First-principles data

1. Zn<sub>2</sub>CdMg<sub>3</sub>S<sub>6</sub> (Cm, #8): PET-OMAD-S (machine-learned potential) (remark: without LO-TO splitting) highest optical phonon frequency at Γ 361 cm-1
2. Hg<sub>2</sub>Pb<sub>3</sub>S<sub>4</sub>Se (I-4m2, #119), on the lattice of Cd3Hg2S4Se: revTPSS calculated electronic band gap 0.51 eV